formula  system  functional  remark  Ec − ε(0/-2) [eV]
oxygen interstitial in low-density a-InGaZnO4 with a density of 5.53 g cm⁻³  peroxo site, q = 0 geometry: d(O–Ga) = 1.91 Å, d(O–Zn) = 2.02 Å, d(O′–Zn) = 1.90 Å, d(O′–In) = 2.20 Å  HSE06  a learned potential made the glass; not checked against measurements, and a related check on crystals missed; the RPA puts such levels lower in energy; one site in one model  1.22